{"formula": "TiOCl2", "sg": "Immm", "xc": "an independent-particle absorption spectrum (r2SCAN+D4, shifted to HSE06's gap)", "remark": "by direct transitions alone, 0.24 eV above the indirect gap", "photon energy at which absorption reaches 1 per μm [eV]": 3.19}
{"formula": "Sr₅Ag₆Te₂", "sg": "P3̄m1", "xc": "r2SCAN+rVV10, from the Fermi surface", "mean plasma frequency [eV]": 3.76}
{"formula": "KIrB", "sg": "P4/nmm", "xc": "PBEsol", "magnetic moment [μB/atom]": 0.00}
{"formula": "RbNaP₃", "sg": "Fmmm", "xc": "r2SCAN", "hole mass in the heaviest direction [mₑ]": 1.638, "holes' distance to the next band at their edge [eV]": 1.09, "complexity factor of the electrons": 1.7}
{"formula": "Hf₂NbSb", "sg": "I4̄", "xc": "r2SCAN", "magnetic moment [μB/atom]": 0.00}
{"formula": "TlInI₂", "sg": "R3̄m", "xc": "HSE06+D3", "calculated band gap [eV]": 1.91}
{"formula": "LaNiSnH₂", "sg": "P6₃/mmc", "xc": "r2SCAN", "volume [Å³/atom]": 14.8}
{"formula": "Mg₆Ir₇Al₁₆", "sg": "Fm3̄m", "xc": "r2SCAN, from the optical spectrum", "plasma energy of the free electrons [eV]": 2.95}
{"formula": "K₂TeS₂", "sg": "Cmc2₁", "xc": "HSE06", "calculated least direct gap [eV]": 1.89}
{"formula": "Th₂SiN₂", "sg": "I4/mmm", "xc": "r2SCAN", "remark": "the magnetic order is undecided", "magnetic moment [μB/atom]": 0.00}
{"formula": "RbPb₂Cl₅", "sg": "I4/mcm", "experiment": "RbPb2Cl5 (monoclinic, P21/c): band gap = 4.83 eV", "xc": "HSE06", "calculated band gap [eV]": 4.70}
{"formula": "lithium metaplumbate", "sg": "C2/c", "xc": "r2SCAN", "bulk modulus [GPa]": 92}
{"formula": "Ba₂Cd₂SbAs₂", "sg": "C2/m", "xc": "r2SCAN+rVV10", "density [g/cm³]": 6.04, "cohesive energy [eV/atom]": 3.22, "states at Fermi level [per eV per atom]": 0.018}
{"formula": "Sc₂TcAl", "sg": "Fm3̄m", "xc": "PBE", "formation energy [eV/atom]": -0.35}
{"formula": "NiZnAl₂", "sg": "P4/mmm", "xc": "r2SCAN", "density [g/cm³]": 5.47, "cohesive energy [eV/atom]": 3.59, "states at Fermi level [per eV per atom]": 0.42}
{"formula": "LuZrRh₂", "sg": "Fm3̄m", "xc": "r2SCAN", "formation energy [eV/atom]": -0.90}